Compound & Symmetry & Case & Functional & Remark & Result \\
\hline
orthorhombic Ga2Ni2Sr & Fddd & (001) facet, 9.4 Å slab & r²SCAN+rVV10 & - & DOS near E_F (about ±0.2 eV) 0.611 states/eV per atom \\
tetragonal CuNi3Fe2 & P4/mmm & (110) facet, 5.3 Å slab & HSE & - & DOS near E_F (about ±0.2 eV) 0.251 states/eV per atom; maximum local spin moment 3.370 Bohr magnetons \\
Rh2AsSb & P21/c & (001) surface, 8.7 Å film & HSE & - & DOS near E_F (about ±0.2 eV) 0.447 states/eV per atom \\
hexagonal Ti4C2SSe & P-6m2 & (11-20) facet, 6.4 Å slab & r²SCAN & - & DOS near E_F (about ±0.2 eV) 0.539 states/eV per atom \\
Pt3B2 & R-3c & (10-10) surface, 5.1 Å film & GGA-PBEsol & doubtful & DOS near E_F (about ±0.2 eV) 0.290 states/eV per atom \\
tetragonal Al2AuZr2 & P4/mbm & (100) facet, 9.8 Å slab & HISS+SOC & - & DOS near E_F (about ±0.2 eV) 0.442 states/eV per atom \\
hexagonal InCuLu & P-62m & - & r²SCAN & doubtful & DOS near E_F (about ±0.2 eV) 0.366 states/eV per atom \\
tetragonal Zn3YCa2 & P4/mmm & (110) facet, 7.6 Å slab & HSE & doubtful & DOS near E_F (about ±0.2 eV) 0.802 states/eV per atom \\
In2Se & - & thin (001)-oriented layer, approximately 9 Å thick, with Ag on the outermost In sites & r²SCAN & - & DOS near E_F (about ±0.2 eV) 0.379 states/eV per atom \\
monoclinic CuHf2Ge2 & C2/m & - & SG4 & - & DOS near E_F (about ±0.2 eV) 0.413 states/eV per atom \\
SnGaMn & - & thin (001)-oriented layer, approximately 12 Å thick, with Ge on the outermost Sn sites & HISS & - & DOS near E_F (about ±0.2 eV) 0.235 states/eV per atom; spin polarisation of the electronic states near the Fermi level -4.92 %; maximum local spin moment 3.997 Bohr magnetons \\
CaIrInGa2Al & Pmma & (001) surface, 21.3 Å film & GGA-PBEsol & - & DOS near E_F (about ±0.2 eV) 0.388 states/eV per atom \\
Au2Sb & P63/mmc & (0001) surface, 8.6 Å film & GGA-PBEsol & - & DOS near E_F (about ±0.2 eV) 0.354 states/eV per atom \\
Pd2Au & C2/c & (001) surface, 9.2 Å film & r²SCAN & - & DOS near E_F (about ±0.2 eV) 1.624 states/eV per atom \\
TiCu3 & Pmmn & (100) surface, 4.3 Å film & GGA-PBEsol & - & DOS near E_F (about ±0.2 eV) 1.032 states/eV per atom \\
MgZnIn & P-6m2 & (11-20) surface, 6.9 Å film & r²SCAN+SOC & doubtful & DOS near E_F (about ±0.2 eV) 0.424 states/eV per atom \\
orthorhombic CuIrZr & Cmcm & - & r²SCAN+SOC & - & DOS near E_F (about ±0.2 eV) 0.552 states/eV per atom \\
orthorhombic Ir2Ti & Cmmm & - & r²SCAN+rVV10 & - & DOS near E_F (about ±0.2 eV) 0.564 states/eV per atom \\
rhombohedral SnAsSe3 & R3m & nanosheet, 2 layers thick & N12 & - & DOS near E_F (about ±0.2 eV) 0.533 states/eV per atom \\
tetragonal Ga3CuIr4 & I4/mmm & (100) facet, 6.4 Å slab & GGA-PBEsol & - & DOS near E_F (about ±0.2 eV) 0.679 states/eV per atom \\
cubic BiAuAs & P213 & (001) facet, 13.1 Å slab & PBEsol+D3(BJ) & - & DOS near E_F (about ±0.2 eV) 0.393 states/eV per atom \\
YZr2Ga & Cmcm & (110) surface, 8.3 Å film & DFT-LDA & - & DOS near E_F (about ±0.2 eV) 1.190 states/eV per atom \\
ScHf3C2S2 & P3m1 & (11-20) surface, 8.4 Å film & HSEsol & - & DOS near E_F (about ±0.2 eV) 0.311 states/eV per atom \\
Pt2NiZn & I4/mmm & (100) surface, 7.8 Å film & r²SCAN & - & DOS near E_F (about ±0.2 eV) 0.615 states/eV per atom; spin polarisation of the electronic states near the Fermi level -42.89 %; maximum local spin moment 1.129 Bohr magnetons \\